According to r²SCAN+rVV10 with HSE06 band edges, P42/nmc ZrO2(001) on P63/mmc MoTe2(0001), fit 2 has an E_v(film) - E_v(substrate) of -3.69 eV and an E_c(film) - E_c(substrate) of 0.790 eV.
At the r²SCAN+rVV10 with HSE06 band edges level, LiBr (100) (Fm-3m)/Bi2S3 (100) (Pnma) shows an E_v(film) - E_v(substrate) of -0.837 eV and an E_c(film) - E_c(substrate) of 3.67 eV.
According to r²SCAN+rVV10 with HSE06 band edges, KCl (110) (Fm-3m)/Ca3WO6 (010) (P2_1/c) has an E_v(film) - E_v(substrate) of -1.75 eV and an E_c(film) - E_c(substrate) of 0.220 eV.
According to r²SCAN+rVV10 with HSE06 band edges, R-3c AlF3(01-12) on Pca21 HfO2(100) has an E_v(film) - E_v(substrate) of -2.92 eV and an E_c(film) - E_c(substrate) of 1.79 eV.